Simulation summary

At the LAK on r2SCAN geometries level, an H atom (neighbours Ga at 1.60 Å (which has 3 O), Zn at 1.77 Å (3 O); nearest O at 2.64 and 2.73 Å) at interstitial H (charge -1; as H on metal; nearest metals Ga at 1.6 Å, Zn at 1.8 Å, Zn at 2.9 Å, Zn at 3.2 Å and Zn at 3.3 Å) in InGaZnO<sub>4</sub> (amorphous) (remark: such values missed their lab check, which had only other elements; a learned potential made the glass; the structure isn't a minimum in HSE06; usually not the lowest form at this charge) shows a C_Q (e²qQ/h) of ²H of 0.080 MHz and an asymmetry parameter η of the electric field gradient tensor of 0.27.